Cu diffusion along the Al Σ5(001) twist GB (fcc)
functional: DFT (PBEsol)
remark: the same calculation in r2SCAN missed its lab check
energy change on segregation from the lowest-energy site in bulk Al (negative if energetically favourable): -0.28 eV